hydroxylated (0001) slab of hexagonal La2O3 (OH coverage: 10.0 nm⁻²), surface O atom (bonded to 3 La, and to Mo of the adsorbate; 0.8 Å below the adsorbate-free surface's top heavy atom) beside intact adsorbed MoO2Cl2, surface concentration Γ = 0.83 nm⁻² / r2SCAN ΔSCF on r2SCAN+rVV10 geometries (remark: its lab check passed, but had no case like this; one of several forms of this termination; the surface is metastable, as it has a lower form; partly dissociated, with a bond stretched by over 18%; a bond of the surface opens; a little less sure, as it converged slowly) / BE(O 1s) relative to E_vac of the surface prior to adsorption (single-line experimental calibration) 533.86 eV
hydroxylated monoclinic HfO2(-111), with 2.3 terminal OH and 2.3 bridging OH per nm², surface O atom (bonded to 3 Hf, and to S of the adsorbate; 0.7 Å below the adsorbate-free surface's top heavy atom) beside intact adsorbed SOCl2, coverage 0.76 per nm² / r2SCAN ΔSCF on r2SCAN+rVV10 geometries (remark: its lab check passed, but had no case like this; partly dissociated, with a bond stretched by over 18%; at best metastable, as a reacted form is lower) / BE(O 1s) relative to E_vac of the surface prior to adsorption (single-line experimental calibration) 537.10 eV / O 1s relative binding energy (substrate line set to zero) 1.90 eV / ΔBE_initial(O 1s) vs. substrate peak 1.62 eV / ΔBE_final(O 1s) vs. substrate peak 0.28 eV